Simulation summary

IrFeTiSi in F-43m, double counting: fixed, bands: r2scan, kelvin: 600
functional: r2SCAN+DMFT at 600 K with a fixed double counting
magnetic-ion contribution to the states at the poorer edge of the DMFT gap (0 if there is no gap or a wide band sets it): 0.00 %

TiFeB<sub>2</sub>O<sub>6</sub> in Immm
functional: r2SCAN+U
E<sub>form</sub>: -2.5 eV per atom

Mo2Fe3Si in P63/mmc
functional: r2SCAN meta-GGA
mean atomic volume: 13 Å³/atom

HfSc<sub>3</sub>H<sub>8</sub> in I4/mmm
functional: r2SCAN meta-GGA
shear modulus μ: 72 GPa
elastic modulus: 178 GPa

ilmenite-type MnGeO3 in R-3
functional: r2SCAN+U
total magnetic moment per atom: 0.0 μ_B/atom

Fe<sub>9</sub>(OH)<sub>27</sub>·5H<sub>2</sub>O in P1
functional: r2SCAN+U+rVV10
energy gain ΔE of the lowest spin order identified, collinear or noncollinear, vs. the candidate's own order: 7.5 meV per magnetic atom
stabilisation energy of non-collinear magnetic order at fixed crystal structure: 7.0 meV per magnetic atom
relative spin angle θ for the closest neighbors that are not collinear: 121 deg
energy gain of noncollinear order over the lowest collinear state: 7.5 meV per magnetic atom
E(lowest coplanar or collinear) − E(noncoplanar): 0.0 meV per magnetic atom
stabilisation of the most favourable collinear or non-collinear magnetic structure with respect to FM: 123 meV per magnetic atom

Bi<sub>3</sub>Ag in P-1
functional: r2SCAN+rVV10
E<sub>form</sub>: 0.0 eV per atom

Hf2MoO7 in P-1
functional: r2SCAN+rVV10
D<sub>calc</sub>: 7.70 g/cm^3
energy relative to competing phases: 43 meV per atom
atomization energy per atom: 7.05 eV per atom

Ga<sub>4</sub>CrV<sub>7</sub>N<sub>4</sub> in Pm
functional: r2SCAN meta-GGA
calculated energy gap: 0.0 eV

PmUSn3 in Pmmn
functional: r2SCAN meta-GGA
remark: 4f moments left out
highest magnetic moment on any atom: 2.56 Bohr magnetons
saturation magnetization: 0.00 T
absolute DOS spin polarization at E<sub>F</sub>: 0.00 %

Fe<sub>3</sub>SiC in Cmcm
functional: DFT (PBEsol)
D<sub>calc</sub>: 7.03 g/cm^3
energy relative to competing phases: 56 meV per atom
density of states at the Fermi energy: 0.38 per eV per atom

Fe2HfSe4 in P4122
functional: r2SCAN+rVV10
highest magnetic moment on any atom: 3.36 Bohr magnetons
saturation magnetization: 0.00 T
FM stabilisation energy against the most favourable competing order: -107 meV per magnetic atom

Mg<sub>3</sub>B<sub>18</sub>C<sub>2</sub> in R-3m
functional: r2SCAN meta-GGA
E<sub>form</sub>: 0.0 eV per atom

YCuNiS4 in P4122
functional: r2SCAN+rVV10
total magnetic moment per atom: 0.0 μ_B/atom

NbSe3 in P21/m, no spin
functional: r2SCAN+rVV10
E<sub>form</sub>: -0.8 eV per atom

InRhTiO5 in Cc
functional: r2SCAN meta-GGA
D<sub>calc</sub>: 6.30 g/cm^3
energy relative to competing phases: 86 meV per atom
atomization energy per atom: 5.36 eV per atom

Mg6Ga2O9 in R-3m, no spin
functional: r2SCAN meta-GGA
mean atomic volume: 10 Å³/atom

YNiO<sub>3</sub> (yttrium nickelate) in Pnma, (121) surface
functional: r2SCAN meta-GGA
surface energy γ: 1.4 J/m²

SnMn<sub>2</sub>Ge in P-1
functional: r2SCAN meta-GGA
remark: the magnetic order is undecided
highest magnetic moment on any atom: 3.89 Bohr magnetons
saturation magnetization: 0.94 T
absolute DOS spin polarization at E<sub>F</sub>: 11 %
FM stabilisation energy against the most favourable competing order: -3 meV per magnetic atom

AuIn3As2Te2 in P-42m
functional: r2SCAN meta-GGA
E<sub>form</sub>: -0.4 eV per atom

V<sub>3</sub>CaO<sub>7</sub> in Pnma, double counting: following, bands: pbesol, kelvin: 600
functional: PBEsol+DMFT at 600 K, paramagnetic
paramagnetic bandgap E<sub>g</sub> calculated with DMFT: 1.2 eV
largest long-lived local moment of the paramagnet along a single axis from dynamical mean-field theory: 1.02 Bohr magnetons
maximum instantaneous local moment along a single axis (DMFT): 1.60 Bohr magnetons

AlScPdTe<sub>5</sub> in P2/m
functional: r2SCAN+rVV10
total magnetic moment per atom: 0.0 μ_B/atom

Mo<sub>3</sub>N<sub>4</sub> in P4/mmm
functional: r2SCAN meta-GGA
E<sub>form</sub>: -0.3 eV per atom

Tc9Ge in Amm2
functional: r2SCAN meta-GGA
mean atomic volume: 14 Å³/atom